{"compound": "Pt2Si", "space_group": "I4/mmm", "system": "in tension along [001], other stresses relaxed", "method": "PBEsol", "remark": "past the first instability in r2SCAN", "tensile stress (true) at 47.5% extension [GPa]": 33.8, "tensile stress (true) at 50% extension [GPa]": 33.2}
{"compound": "Cu", "space_group": "Fm-3m, no. 225", "system": "ordered alloy with Ru substituting for 1 of 16 Cu atoms, neutral Cu15Ru cell with Im-3m symmetry, [110] tension, lateral contraction and shears free to relax", "method": "PBEsol", "tensile stress (true) at 8.1% extension [GPa]": 5.43, "tensile stress (true) at 8.8% extension [GPa]": 5.22, "tensile stress (true) at 10% extension [GPa]": 4.39}
{"compound": "LiF", "space_group": "Fm-3m, no. 225", "system": "under [111] uniaxial tensile stress", "method": "RPBE", "tensile stress (true) at 1% extension [GPa]": 1.28, "tensile stress (true) at 2.5% extension [GPa]": 3.18, "tensile stress (true) at 5% extension [GPa]": 6.26, "tensile stress (true) at 7.5% extension [GPa]": 9.21, "tensile stress (true) at 10% extension [GPa]": 12.0, "tensile stress (true) at 12.5% extension [GPa]": 14.6}
{"compound": "ZrO2", "space_group": "Pca21, no. 29", "system": "polar orthorhombic structure with a > c > b, pulled along [001], all other stress components relaxed to zero", "method": "r2SCAN", "tensile stress (true) at 1% extension [GPa]": 3.29, "tensile stress (true) at 2.5% extension [GPa]": 8.24, "tensile stress (true) at 5% extension [GPa]": 15.9, "tensile stress (true) at 6.2% extension [GPa]": 18.9, "tensile stress (true) at 7.5% extension [GPa]": 21.3, "tensile stress (true) at 7.9% extension [GPa]": 21.4}